Formula  Space group  Functional  Calculated least direct gap [eV]  Density [g/cm³]  Energy above competing phases [meV/atom]
(H3O)HSO4  P1  r²SCANh  7.62  1.58  13
Lu4B2O9  Cm  PBE0  6.69  8.45  60